DFT results

Pt<sub>2</sub>HfSe<sub>4</sub>Te<sub>2</sub> (space group #8) by r2SCAN+D3(BJ) => calculated density 8.626 g/cm3, average nearest-neighbor distance ⟨d<sub>NN</sub>⟩ 2.580 Å, a 19.09 Å, b-axis length 3.804 Å, c 6.043 Å, conventional-cell β 90.94 °
NiCo<sub>3</sub>Y<sub>2</sub>Si<sub>4</sub> (space group #21) by GGA-PBEsol => calculated density 6.109 g/cm3, average nearest-neighbor distance ⟨d<sub>NN</sub>⟩ 2.396 Å, a 5.439 Å, b-axis length 9.660 Å, c 5.439 Å, avg. NN distance at the Y site (16 neighbors) 3.036 Å
Tl<sub>2</sub>NiF<sub>6</sub> (space group #164) by r²SCAN => calculated density 7.394 g/cm3, average nearest-neighbor distance ⟨d<sub>NN</sub>⟩ 2.031 Å, a 5.689 Å, c 4.659 Å, avg. NN distance at the Ni site (6 neighbors) 1.804 Å
Cs2TaBr6 (space group Fm-3m) by r²SCAN => calculated density 4.819 g/cm3, average nearest-neighbor distance ⟨d<sub>NN</sub>⟩ 2.853 Å, a 10.85 Å, avg. NN distance at the Cs site (12 neighbors) 3.838 Å